DFT results

[PBE] Mn3SnN (space group R-3m), +0.5% biaxial strain in the (0001) plane: relative change in the (0001) interplanar spacing = -0.261 %
[PBE] hexagonal Li6CS (space group #187), +1.5% biaxial strain parallel to (0001): relative change in the (0001) interplanar spacing = -0.173 %
[PBE] InGa2N3 (space group P63mc), -0.5% biaxial strain in the (0001) plane: relative change in the (0001) interplanar spacing = 0.255 %
[PBE+D3(BJ)] NbSeTe (space group P3m1), -2.4% biaxial strain in the (0001) plane: relative change in the (0001) interplanar spacing = 1.510 %
[PBEsol] trigonal CdZnSeTe (space group #156), +0.5% biaxial strain parallel to (0001): relative change in the (0001) interplanar spacing = -0.347 %
[PBE] rhombohedral ordered Al0.5Ga0.5F3 (space group #148), +0.75% biaxial strain parallel to (0001): relative change in the (0001) interplanar spacing = -0.317 %
[PBE] trigonal PtNiAl3 (space group #156), +2% biaxial strain parallel to (0001): relative change in the (0001) interplanar spacing = -0.898 %
[PBE] Ti5Al2C3 (space group R-3m), -3% biaxial strain in the (0001) plane: relative change in the (0001) interplanar spacing = 1.409 %